DFT results

Crystal  Symmetry  Case  Functional  Remark  Result
quartz-type germanium(IV) oxide  -  Al-Si pair (Al_{Ge}–Si_{Ge}), charge -1, C1 symmetry, local vibrational mode: the 7th highest of 11, in a phonon gap  r2SCAN  may lie within the host's longitudinal optical band  mode kinetic energy fraction on the defect Al 0.28; fractional contribution to the mode's kinetic energy from the larger contributor of 2 oxygen atoms 1.75 Å from the defect's aluminum 0.12; fractional contribution to the mode's kinetic energy from the smaller contributor of 2 oxygen atoms 1.75 Å from the defect's aluminum 0.12; fraction of the mode's kinetic energy on a nearby Ge atom (larger contribution of 2 such atoms) 0.07; mode kinetic energy fraction on the defect Si 0.06; fractional contribution to the mode's kinetic energy from the larger contributor of 2 oxygen atoms 1.64 Å from the defect's silicon 0.05
bixbyite yttrium sesquioxide  -  Si dopant on an Y site (Si_{Y}), charge +2, C1 but nearly C2 symmetry, local vibrational mode: the highest of 4, mainly a stretch of O-Si  r2SCAN  -  fractional contribution to the mode's kinetic energy from the larger contributor of 2 oxygen atoms 1.68 Å from the defect's silicon 0.46; mode kinetic energy fraction on the defect Si 0.41; fractional contribution to the mode's kinetic energy from the smaller contributor of 2 oxygen atoms 1.68 Å from the defect's silicon 0.07; angle of the mode eigenvector to a ⟨110⟩ axis at the defect's silicon atom 16 °
InP (indium monophosphide)  -  Mg-Si pair (Mg_{In}–Si_{In}), charge 0, Cs symmetry, local vibrational mode: the 10th highest of 12 found about its light atoms, in a phonon gap  r2SCAN  further local modes may be missing  mode kinetic energy fraction on the defect Si 0.20; fraction of the mode's kinetic energy on a P atom 2.32 Å from the defect's Si atom (larger fraction of 2 such atoms) 0.16; fraction of the mode's kinetic energy on a P atom 2.32 Å from the defect's Si atom (smaller fraction of 2 such atoms) 0.11; mode kinetic energy fraction on the defect Mg 0.07; fraction of the mode's kinetic energy on a P atom 2.51 Å from the defect's Mg atom (larger fraction of 2 such atoms) 0.03; kinetic energy distribution (KED) fraction for one phosphorus atom 2.31 Å from the defect's silicon 0.03
HfO2 (hafnium(IV) oxide)  Pca21  C-C pair (C_{O}–C_{O}), charge -2, at a 3-fold site of O and a 4-fold site of O, C1 symmetry, local vibrational mode: the 2nd highest of 2, an asymmetric Hf-C-Hf stretch  r2SCAN  may lie within the host's longitudinal optical band  modal KE fraction on the other defect C 0.80
GaAs (gallium monoarsenide)  -  As-Si pair (As_{Ga}–Si_{Ga}), charge +1, Cs symmetry, local vibrational mode: the highest of 3, mainly a stretch of As-Si  r2SCAN  the cell may be too small  mode kinetic energy fraction on the defect Si 0.81; mode kinetic energy fraction on As at 2.34 Å from the defect's Si 0.13; mode kinetic energy fraction on As at 2.37 Å from the defect's Si 0.03; angle of the mode eigenvector to a ⟨111⟩ axis at the defect's silicon atom 9 °
C-type scandium sesquioxide  -  vacancy-H pair (V_{Sc}–H_{i}), charge -2, C1 symmetry, local vibrational mode: the highest of 3, mainly a stretch of O-H  r2SCAN  -  mode kinetic energy fraction on the defect H 0.94; mode kinetic energy fraction on O at 0.98 Å from the defect's H 0.06; angle of the mode eigenvector to a ⟨111⟩ axis at the defect's hydrogen atom 13 °
GaN (gallium mononitride)  -  Mn-P pair (Mn_{Ga}–P_{N}), charge +2, C3v symmetry, local vibrational mode: the 2nd highest of 2, 2-fold degenerate, in a phonon gap  r2SCAN  -  mode kinetic energy fraction on the defect P 0.75; kinetic energy fraction of the mode localised on the largest contributor of the 3 Ga neighbours at 2.26 Å from the defect P 0.07; squared amplitude of the normalized mass-weighted eigenvector on a Ga atom 2.26 Å from the defect P, 2nd largest of 3 such values 0.07; fraction of the mode's kinetic energy on a Ga atom 2.26 Å from the defect's P atom (3rd largest fraction among 3 such atoms) 0.07
AlN (aluminium nitride)  -  B-Ca pair (B_{Al}–Ca_{Al}), charge -1, Cs symmetry, local vibrational mode: the highest of 3, mainly a stretch of N-B  r2SCAN  -  mode kinetic energy fraction on the defect B 0.60; mode kinetic energy fraction on N at 1.45 Å from the defect's B 0.34; angle between the c axis and the displacement of the defect B atom 8 °
4H-carborundum  P63mc  C-Ga pair (C_{Si}–Ga_{Si}), 4H polytype, charge 0, Cs symmetry, local vibrational mode: the 3rd highest of 3, mostly of atoms other than the defect's C, in a phonon gap  r2SCAN  -  fractional contribution to the mode kinetic energy from one C neighbor 1.69 Å from the defect's C 0.41; fractional contribution to the mode's kinetic energy from one C neighbor 1.68 Å from the defect C (top contributor of 2 such neighbors) 0.13; fractional contribution to the mode kinetic energy from one C neighbor 1.61 Å from the defect's C 0.06; fractional contribution to the mode kinetic energy from the lesser contributor of 2 carbon atoms 1.68 Å from the defect's carbon 0.06; mode kinetic energy fraction on the defect C 0.05
hexagonal lanthanum sesquioxide  P-3m1  N-Si pair (N_{O}–Si_{La}), charge -2, at a 6-fold site of O, C1 but nearly Cs symmetry, local vibrational mode: the 3rd highest of 3, mainly a stretch of O-Si  r2SCAN  -  fractional contribution to the mode's kinetic energy from the larger contributor of 2 oxygen atoms 1.76 Å from the defect's silicon 0.44; mode kinetic energy fraction on the defect Si 0.31; fractional contribution to the mode's kinetic energy from the smaller contributor of 2 oxygen atoms 1.76 Å from the defect's silicon 0.06; mode KE fraction on one nearby O 0.02; angle between the c axis and the displacement of the defect Si atom 30 °
GaP (gallium monophosphide)  -  N-Zn pair (N_{P}–Zn_{Ga}), charge -1, C3v symmetry, local vibrational mode: the highest of 2, 2-fold degenerate  r2SCAN  -  mode kinetic energy fraction on the defect N 0.92
GaSb (gallium(III) antimonide)  -  Be dopant on a Ga site (Be_{Ga}), charge -1, Td symmetry, local vibrational mode: the only one, 3-fold degenerate  r2SCAN  -  mode kinetic energy fraction on the defect Be 0.96
zincblende Si0.5Ge0.5  -  Sb-F pair (Sb_{Si}–F_{i}), an ordered alloy, charge 0, Cs symmetry, local vibrational mode: the highest of 5 found about its light atoms, mostly of atoms other than the defect's F  r2SCAN  the defect has a further local mode, which wasn't calculated  kinetic energy distribution (KED) fraction for one silicon atom 1.84 Å from the defect's fluorine 0.48; fraction of the mode's kinetic energy on a nearby Ge atom (larger contribution of 2 such atoms) 0.08; fraction of the mode's kinetic energy on a nearby Ge atom (smaller contribution of 2 such atoms) 0.03
beta-gallium sesquioxide  C2/m  Si-O pair (Si_{Ga}–O_{i}), charge +1, at a 4-fold site of Ga and a 3-fold site of O, Cs symmetry, local vibrational mode: the 4th highest of 5, shared by the defect's Si and O  r2SCAN  -  mode kinetic energy fraction on the defect Si 0.33; mode kinetic energy fraction on O at 1.64 Å from the defect's Si 0.29; mode kinetic energy fraction on the defect O 0.24; fractional contribution to the mode's kinetic energy from the larger contributor of 2 oxygen atoms 1.63 Å from the defect's silicon 0.04; fractional contribution to the mode's kinetic energy from the smaller contributor of 2 oxygen atoms 1.63 Å from the defect's silicon 0.03
MgO  Fm-3m  Al on Mg's site next to interstitial H, charge 0, Cs symmetry, local vibrational mode: the highest of 4  r2SCAN  -  mode kinetic energy fraction on the defect H 0.97; angle of the mode eigenvector to a ⟨100⟩ axis at the defect's hydrogen atom 24 °
bixbyite In2O3  Ia-3  Mo on In's site next to interstitial O, charge 0, C1 symmetry, local vibrational mode: the 6th highest of 6, mostly of atoms other than the defect's O, in a phonon gap  r2SCAN  -  kinetic energy distribution (KED) fraction for one molybdenum atom 1.82 Å from the defect's oxygen 0.18; modal KE fraction (O neighbor, 2.65 Å from defect O) 0.17; fraction of the mode's kinetic energy on a nearby In atom (larger contribution of 2 such atoms) 0.09; fraction of the mode's kinetic energy on a nearby In atom (smaller contribution of 2 such atoms) 0.06
2H-tungsten(IV) selenide  P63/mmc  P-Ta pair (P_{Se}–Ta_{W}), 2H polytype, at the measured lattice, charge 0, Cs symmetry, local vibrational mode: the 2nd highest of 3  r2SCAN  -  mode kinetic energy fraction on the defect P 0.88; kinetic energy distribution (KED) fraction for one tungsten atom 2.38 Å from the defect's phosphorus 0.07; kinetic energy distribution (KED) fraction for one tungsten atom 2.37 Å from the defect's phosphorus 0.03; angle between the c axis and the displacement of the defect P atom 87 °
h-boron nitride  -  C-vacancy pair (C_{B}–V_{B}), at the measured lattice, charge -1, Cs symmetry, local vibrational mode: the only one, mainly a stretch of N-C  r2SCAN  -  mode kinetic energy fraction on the defect C 0.49; mode kinetic energy fraction on N at 1.27 Å from the defect's C 0.37; angle between the c axis and the displacement of the defect C atom 90 °